First-principles data

HSE06 predicts that NdSmS₃ (Pnma) (remark: 4f levels left out) has a computed smallest direct gap of 1.51 eV and a computed band gap with SOC of 1.45 eV.
HSE06 predicts that ZnInAsTe (Pmn2₁) has a computed smallest direct gap of 1.24 eV and a computed band gap with SOC of 1.03 eV.
Measurements on V5O9 (P-1) find a band gap of 0.2 eV. HSE06 gives Magnéli phase V5O9 (P-1) a computed smallest direct gap of 1.58 eV, a volumetric mass density of 4.67 g/cm^3 and a signed distance to the hull of all other phases (positive above) of 15 meV atom⁻¹.
HSE06 predicts that SiSe (I41/amd) has a computed smallest direct gap of 1.66 eV, a computed band gap with SOC of 1.65 eV, a volumetric mass density of 2.79 g/cm^3 and a signed distance to the hull of all other phases (positive above) of 71 meV atom⁻¹.
HSE06 gives tetrafluorobenzoquinone (C₆O₂F₄) (P2₁/c) a computed smallest direct gap of 2.77 eV.
HSE06 predicts that Cs₂Sn₂ICl₅ (Amm2) has a computed smallest direct gap of 1.56 eV.
HSE06 predicts that Nd₂O₂(O₂) (C2/m) (remark: 4f levels left out) has a computed smallest direct gap of 5.49 eV.
HSE06 gives Ge₅F₁₂ (P2₁/c) a computed smallest direct gap of 5.89 eV and a computed band gap with SOC of 5.83 eV.